Computed values

[PET-MAD-S 1.6 (machine-learned potential)] Ag1 Ga1 Hg2 [R3m, no. 160]: K_0 = 50 GPa
[PBEsol] Ti3 W5 [Im-3m, no. 229]: K_0 = 234 GPa
[HSE06] La1 Pt2 Sc1 Zn1 [I-4m2, no. 119]: K_0 = 105 GPa
[PET-OMAD-S+D3(BJ) (machine-learned potential)] Mg1 Se6 Zn5 [Pmm2, no. 25]: K_0 = 64 GPa
[SevenNet-0+D3(BJ) (machine-learned potential)] Ba1 Li4 P2 [R-3m, no. 166]: K_0 = 37 GPa
[PBEsol] Ir1 Li1 Te2 [P-3m1, no. 164]: K_0 = 55 GPa
[EAM (force field)] Pd1 Ta3 [Pm-3n, no. 223]: K_0 = 178 GPa
[PBEsol] Cs1 K1 S1 Sb2 Se3 [P1, no. 1]: K_0 = 11 GPa